Calculated properties

Within HSE06, Zn2Pd3O8 (C2/m, monoclinic) is found to have a theoretical VBM–CBM gap of 2.52 eV.